{"formula": "titanium orthosilicate", "sg": "I-4", "xc": "optB88-vdW", "remark": "doubtful: it relaxed to a cell whose proportions differ from the given one's by over 8%", "hole effective mass (harmonic mean over directions) [m_0]": 3.211, "arithmetic mean of the Voigt and Reuss shear moduli [GPa]": 9.89, "aggregate Young's modulus Y (VRH) [GPa]": 23.59, "elastic stiffness coefficient c11 [GPa]": 34.22, "elastic stiffness coefficient c12 [GPa]": -13.28}
{"formula": "ferroelectric orthorhombic zirconium oxide", "xc": "rigid-ion Morse (force field)", "K0 [GPa]": 283, "lab value": "ZrO2 (phase not stated): bulk modulus 212 GPa"}
{"formula": "anatase hafnium dioxide", "xc": "MS2", "formation energy from the elements [eV per atom]": -3.49, "lab value": "HfO2 (phase not stated): formation enthalpy -3.93 eV/atom (293 K)"}
{"formula": "WHfN2", "sg": "P-6", "xc": "PET-OMat-S (machine-learned potential)", "atomic volume [Å³/atom]": 11.7}